First-principles data

* m-hafnia, lanthanum-indium pair (La<sub>Hf</sub>–In<sub>Hf</sub>), charge -1, spin 1/2, about C1 symmetry, nucleus: Hf with 7 O at 2.03 to 2.31 Å, 2.16 Å from the atom with the most spin: DFT-HSE06 (remark: this charge is never the stable one; the isotropic part lacks core polarization) smallest-magnitude principal value of the ¹⁷⁷Hf hyperfine tensor 1.40 MHz, principal component of A(¹⁷⁷Hf) with the second-largest magnitude -3.93 MHz, ¹⁷⁷Hf HFC principal value A<sub>ii</sub> (greatest in magnitude) -4.24 MHz